First-principles data

Ba5Sb3 in P63/mcm by r2SCAN+rVV10 → formation energy per atom -1.3 eV atom⁻¹
Mn3GaC in Pm-3m by r2SCAN → theoretical density 6.50 g/cc, energy above the convex hull of competing phases -5 meV per atom, E_coh 4.19 eV atom⁻¹, density of states at the Fermi level 0.46 per eV per atom
GaSbO4 in I41md by r2SCAN+rVV10 → V/N 11 A^3/atom
Na2CeO3 in C2/c by r2SCAN → compression modulus 69 GPa
RaIn2Te4 in Cccm, carriers: holes by HSE06 with spin-orbit coupling where it matters, at 300 K → valence-band DOS effective mass md* from HSE06 0.53 m_0
Na2AgAs in Pnma by r2SCAN+rVV10 → elastic shear modulus 16 GPa, modulus of elasticity 41 GPa
RbScF4 in Cmc21 by r2SCAN → formation energy per atom -3.9 eV atom⁻¹
CaBe2Ge2-type ThCo2P2 by r2SCAN → elastic shear modulus 104 GPa, modulus of elasticity 263 GPa
Ir11Pt2HgSn12Bi2 in R-3m by r2SCAN → theoretical band gap 0.0 eV
Ca2CuAl2Si3 in P3m1 by r2SCAN → theoretical density 2.82 g/cc, energy above the convex hull of competing phases 80 meV per atom, E_coh 4.03 eV atom⁻¹, density of states at the Fermi level 0.32 per eV per atom
Ti2Rh6B in Fm-3m by r2SCAN → V/N 13 A^3/atom
Ti2GeO6 in C2/m by r2SCAN+U → elastic shear modulus 72 GPa, modulus of elasticity 193 GPa
K2BaGe4B14N14 in P1 by r2SCAN → V/N 15 A^3/atom
BaPbSnTeSe2 in Pmn21 by r2SCAN+rVV10 → V/N 33 A^3/atom
LuYAl2O6 in Pmn21 by r2SCAN, of the electrons alone, at long wavelengths → index of refraction 1.958, optical anisotropy Δn 0.033
Nb2O5 in P41212 by HSE06 → theoretical Eg^dir 4.42 eV; vs observed: Nb2O5 (orthorhombic, Pbam): band gap = 3.5 eV
Be3BPON4 in P21 by HSE06 → theoretical Eg^dir 7.28 eV
Hf2Se in P63/mmc by r2SCAN → elastic shear modulus 74 GPa, modulus of elasticity 185 GPa
BaLa2GeSe2 in P-3m1, (10-11) face by r2SCAN+rVV10 → E_surf 0.8 J/m^2
NdIrIn in P-62m by r2SCAN (remark: 4f moments left out) → magnetization M 0.0 μB/atom
LiPd2ScTe2 in I-42d, (110) face by r2SCAN (remark: on (110), next to Pd) → energy barrier for dissociating gaseous H2 on the surface (r²SCAN) 0.01 eV, Ea(H2* dissociation, r2SCAN) 0.22 eV, TS energy for H2 bond scission calculated with the r2SCAN meta-GGA 0.01 eV, r2SCAN energy of H2 fragments coadsorbed on neighboring sites -0.03 eV
CuHgZnAlTe4 in Pc by r2SCAN+rVV10 → elastic shear modulus 22 GPa, modulus of elasticity 58 GPa
NaZn6Al17Te32 in P-4 by HSE06 → formation energy per atom -0.6 eV atom⁻¹
K3Er2(PO4)3 in C2/c, H_i center by derived from HSE06, and from the study of a defect (r2SCAN, against HSE06's band edges) (remark: 4f levels left out) → ΔEf(H⁺) for EF at the donor level of hydrogen 2.17 eV